First-principles data

r2SCAN ΔSCF run on TaN(001)/a-HfO₂/TaN(001) MIM structure with 4.8 added oxygen atoms per nm², Ta atom (bonded to 5 N at 2.21 to 2.26 Å and 1 Ta at 2.87 Å; 3.0 Å from the defect's centre; 2.1 Å into the electrode from the electrode's outer plane) at O on N's site (0.9 Å outside the electrode's outer plane) in a stack (remark: atoms' shifts narrowly missed their lab check; one small model of the interface; the stack has a lower, rebuilt form) finished: difference of the Ta 4f binding energy from that of gaseous TaF5 (the solid's counted from the Fermi level, and the gas's from the vacuum level) = -12.14 eV, core-level Ta 4f binding-energy shift (relative to the mean line inside the electrode without the defect) = -0.28 eV